Computed values

formula	symmetry	case	method	calculated energy band gap [eV]
ScAgGa	Cmcm	-	optPBE-vdW	0.00
orthorhombic MgCa₂AsSb	Cmc2₁, no. 36	under 2 GPa	revM11	5.96
orthorhombic CdCu₂SiTe₂S₂	Fmm2, no. 42	-	DFT-HSE06	1.19
monoclinic ordered HfS₁.₅Se₀.₅	Pm, no. 6	-	r2SCAN+D3(BJ)-ATM	1.16
PbMnBr2I2	C2/m	-	DD-PBE0	3.47
hexagonal CdNaSb	P6₃/mmc, no. 194	-	r2SCANh	0.85
Ni2SnSb	P-6m2	-	DFT-HSE06	0.00
SrAg2GaS4	I-42m	-	HISS	0.00